With RPBE on r2SCAN+rVV10 geometries, we obtain for single Fe atom on free-standing monolayer 1H-MoSe₂ with a V_MoSe6 vacancy complex (one Mo and its six Se neighbours missing) (remark: the same calculation in r2SCAN+rVV10 missed its lab check; the empty opening is metastable) a transition-state energy relative to the isolated atom, for passage through the sheet of -4.55 eV and an energy at the through-sheet saddle point with respect to an adatom on the defect-free sheet of -3.38 eV.

Calculations on lone Sr atom on a substrate-free pristine 1T-HfS₂ single layer with RPBE on r2SCAN+rVV10 geometries (remark: the same calculation in r2SCAN+rVV10 missed its lab check; may not be converged) yield a transition-state energy relative to the isolated atom, for passage through the sheet of 2.63 eV.

Calculations on isolated Nb atom on defective free-standing ML 1T-SnS₂ (one V_S, upper S sublayer) with RPBE on r2SCAN+rVV10 geometries (remark: the same calculation in r2SCAN+rVV10 missed its lab check; may not be converged) yield a transition-state energy relative to the isolated atom, for passage through the sheet of -4.97 eV and an energy at the through-sheet saddle point with respect to an adatom on the defect-free sheet of 0.19 eV.

Calculations on one F atom on free-standing graphene with a divacancy rebuilt as three pentagons and three heptagons with RPBE-D3(0) on r2SCAN+rVV10 geometries (remark: r2SCAN+rVV10 missed the one such barrier measured; bonds of the sheet break open; partly strain, at r2SCAN+rVV10's lattice constant) yield an energy of the penetration transition state with respect to the isolated atom of 2.11 eV, a relative energy at the transition state for passing through the sheet (reference ½ F₂) of 3.09 eV and a ΔE_TS (permeation, pristine-sheet adatom reference) of 3.65 eV.

Calculations on a single P atom on free-standing monolayer 1H-WSe₂ with two Se vacancies, one per face, as close together as possible with HSE06-D3(BJ) on r2SCAN+rVV10 geometries (remark: r2SCAN+rVV10 missed the one such barrier measured; bonds of the sheet break open; partly strain, at r2SCAN+rVV10's lattice constant) yield an energy of the penetration transition state with respect to the isolated atom of -3.96 eV and a ΔE_TS (permeation, pristine-sheet adatom reference) of -3.45 eV.

With rev-vdW-DF2 on r2SCAN+rVV10 geometries, we obtain for one Se atom on free-standing graphene with a 21.8° tilt boundary of pentagons and heptagons (remark: r2SCAN+rVV10 missed the one such barrier measured; bonds of the sheet break open; partly strain, at r2SCAN+rVV10's lattice constant) an energy of the penetration transition state with respect to the isolated atom of 5.53 eV.